Computed values

At the r²SCAN level, cubic AgCr4SnSe8 in F-43m shows a log moment slope with log volume of 0.52 and a hydrostatic bulk modulus of 67.5 GPa.
According to r²SCAN, rhombohedral MnRh4Sn2 in R-3m has an energy of formation of -0.43 eV/atom.
According to r²SCAN+rVV10, monoclinic C4H6CuO6 in P21/c has an electron mass (at 11° from the normal to the ab plane) of 12 m_e, an electron mass (along b) of 20 m_e and an electron mass (at 11° from a) of 22 m_e.
According to r²SCAN, double perovskite Sr2MgReO6 has a plasma frequency of 1.75 eV, a rms Fermi velocity of 1.99 ×10⁵ m/s, a resistivity times mean free path of 34.9 ×10⁻¹⁶ Ω m², a lowest plasma frequency of 1.73 eV, a highest plasma frequency of 1.78 eV and a resistivity times mean free path along best axis of 33.9 ×10⁻¹⁶ Ω m².
At the r²SCAN level, monoclinic FePtSb4 in P2/m shows a largest spin moment within a sphere of 1.58 μB.
At the r²SCAN+U level, cubic ZrVF6 in Fm-3m shows a net moment of 0.00 μB/atom.
According to r²SCAN+rVV10, monoclinic C16H13ClOS in Cc has a mean Bader basin volume (C) of 10.4 Å³, a mean Bader basin volume (H) of 6.1 Å³, a mean Bader basin volume (O) of 19.2 Å³, a mean Bader basin volume (S) of 26.7 Å³ and a mean Bader basin volume (Cl) of 32.8 Å³.
According to r²SCAN+U, CaNiP2O7 in P-1 has an elastic constant (C45) of -11.0 GPa, an elastic constant (C46) of -0.6 GPa and an elastic constant (C56) of 5.4 GPa.